Calculated properties

According to scalar-relativistic MP2, a two-atom system of uncharged Xe and Tl in free space (most stable electronic state found within the spin-unrestricted approach) (remark: unlike r2SCAN's) has a number of spin-up minus spin-down electrons with the atoms 0.6 Å apart of 1.
At the RPBE on rescaled r2SCAN geometries level, an unsupported Ø 0.57 nm nanowire with [110] axial orientation, made of cubic ruthenium monoaluminide [Pm-3m] (8 atoms/cell, cell formula Al<sub>4</sub>Ru<sub>4</sub>, 300 K, I ∥ wire axis) (remark: not checked against measurements; functionals differ widely on its moments; its moments gain little, and may vanish with more k-points) shows a G<sub>ball</sub> (ΔE<sub>F</sub> = -0.2 eV) of 1.81 G₀, a G<sub>ball</sub> (ΔE<sub>F</sub> = -0.1 eV) of 1.55 G₀, a G<sub>ball</sub> (ΔE<sub>F</sub> = +0.1 eV) of 3.25 G₀ and a G<sub>ball</sub> (ΔE<sub>F</sub> = +0.2 eV) of 3.60 G₀.
According to HSE06 on r2SCAN geometries, Si3Ge (P-4m2) with Al on 6.25% of the Ge sites (7.5×10²⁰ cm⁻³) (ordered alloy, periodic array of neutral dopants, at the undoped r2SCAN lattice, no spin-orbit coupling) (remark: this method missed its lab check) has a theoretical ΔE<sub>g</sub> (undoped host, same hole density, jellium background) of -0.022 eV, an optical effective mass m*<sub>opt</sub> of the dopant-free host with as many holes and a uniform neutralizing background of 0.343 m_e and an unscreened Drude plasma frequency of the pure host with equivalent jellium-compensated hole doping of 1.74 eV.
According to rev-vdW-DF2//r2SCAN+rVV10, AlEt3 adsorbed on bare α-quartz SiO2(0001), closed by siloxane bridges (not dissociated, surface concentration 0.70E14 cm-2) (remark: not checked against measurements; counts from the monomer, though the vapour can be largely dimers) has a ΔE<sub>ads</sub> (negative means binding) of -0.58 eV.
At the ωB97M-V//ωB97X-D3(BJ) level, the gas-phase electron-impact dissociative ionization RhBr(CO)<sub>3</sub> + e⁻ → CO⁺ + RhBr(CO)<sub>2</sub> + 2e⁻ (remark: not checked against measurements) shows a thermochemical onset at 0 K of 15.55 eV.
According to scalar-relativistic LDA, an isolated pair of neutral V and Rh atoms (lowest electronic state found, relative to the separate atoms) (remark: not checked against measurements) has a V(r = 0.25 Å) of 10556.2 eV, a V(r = 0.3 Å) of 6918.8 eV, a V(r = 0.35 Å) of 4627.5 eV, a V(r = 0.4 Å) of 3227.7 eV, a V(r = 0.45 Å) of 2317.0 eV and a V(r = 0.5 Å) of 1702.6 eV.
At the DFT (r2SCAN) level, a Ga atom (bonded to 5 O; 3.81 Å from the defect) at an O vacancy (charge 0; the missing O was bonded to 2 In and 1 Ga; nearest metals In at 2.2 Å, In at 2.3 Å, Ga at 2.9 Å, In at 3.0 Å and Zn at 3.4 Å) in amorphous In-Ga-Zn oxide (In:Ga:Zn = 2:3:1) (remark: not checked against measurements; a learned potential made the glass; it may ionize in a larger cell; with the core hole its sign may differ) shows a Ga 1s BE shift (initial state only) vs. mean Ga BE of the defect-free film of 0.43 eV and an initial-state Ga 1s core-level shift (CLS) from the same atom's binding energy in the pristine structure of 0.06 eV.
At the DFT (r2SCAN) level, Ga substituting for Mo at the (112) coherent twin boundary in cubic molybdenum [Im-3m] shows a Q<sub>Bader</sub>(Ga), site nearest the fault plane of -0.23 e, a nearest-neighbor distance of Ga on the site nearest the fault plane of 2.754 angstrom, a Q<sub>Bader</sub>(Ga), far from the fault of -0.21 e, a d<sub>NN</sub>(Ga) far from the fault of 2.755 angstrom and a relaxation volume at a bulk-like site far from the fault plane of -1.2 Å³.